Simulation summary

| crystal | space group | case | method | remark | result |
|---|---|---|---|---|---|
| MgCd₃S₄ | R3̄m, No. 166 | - | DFT-PBEsol | - | elastic constant C33 133.5 GPa; elastic constant C44 42.03 GPa; Poisson's ratio (Hill average) 0.290; longitudinal speed of sound in a polycrystal 5.090 km/s; transverse speed of sound in a polycrystal 2.771 km/s; elastic Debye temperature 343.7 K |
| Cd₆S₅Se | R3m, No. 160 | at a pressure of 2 GPa | DFT-PBEsol | - | hole mass (harmonic mean over directions) 0.326 m_e |
| Ba₂Ni₂Sn | C2/c, No. 15 | - | SevenNet-0 (machine-learned potential) | without LO-TO splitting | highest zone-center phonon frequency 124 cm-1 |
| PbHg₄S₃Se₂ | C2/m, No. 12 | - | DFT-r2SCAN | doubtful | formation energy -0.2 eV/atom |
| Pd₃ZnO₆ | Cmmm, No. 65 | - | DFT-HSE06 | - | lattice constant a 7.094 Å; lattice constant b 9.885 Å; lattice constant c 3.089 Å; density 7.368 g/cm³; mean distance to the nearest neighbour 1.988 Å; shortest distance from O to its first shell of neighbours 1.944 Å |
| molybdenum monoarsenide | P6₃/mmc, No. 194 | - | BEEF-vdW | - | volume 16 Å³/atom |
| nickel oxide | R3̄m, No. 166 | - | DFT-HSE06 | - | net magnetic moment 0.0 μB/atom |
| Gd₂Mn₂O₇ | C2/m, No. 12 | constrained to the Gd₂Ti₂O₇ lattice | DFT-PBEsol | - | density of states within about 0.4 eV of the Fermi level 0.342 states/eV per atom; spin polarisation near the Fermi level 92.24 %; largest spin moment on one atom 6.819 μB |